Computed values

ωB97M-V//r2SCAN+rVV10 predicts that the etch step (*O)2(*S)SiF + HF(g) + NH3(g) → (*O)(*S)SiF2 + *OH + NH3(g) (HF breaking the Si-O back bond, with NH3 as the proton's relay; S in place of one of the site's O neighbours) on hydroxylated α-cristobalite SiO2(101) with 4.9 single silanols per nm² (1.63 nm² supercell) (remark: r2SCAN+rVV10 missed its lab check on barriers; a higher saddle may lie on the way; the saddle covers only a later part of the step) has an activation barrier (from the adsorbed state) of 1.10 eV and a transition-state energy (relative to the separated reactants) of -0.41 eV.